Q: What does vdW-DF2 give for AlCl3 adsorption on the pristine TiN(111) slab with Ti termination (coverage 1.08 per nm², intact) (remark: the same calculation in r2SCAN+rVV10 missed its lab check; at best metastable, as a reacted form is lower in r2SCAN+rVV10)?
A: The adsorption energy (against half a free Al2Cl6 molecule) is -1.82 eV.